Computed values

At the PBE+rVV10L level, orthorhombic Pb₃ZrTi₂O₉ (No. 35) (remark: doubtful) shows an electron effective mass m* of 1.14 mₑ.

At the rev-vdW-DF2 level, Sn2Ge2Se3Te (Pm) (+1.5% biaxial strain in the (001) plane) shows an atomic volume of 27.6 A^3/atom.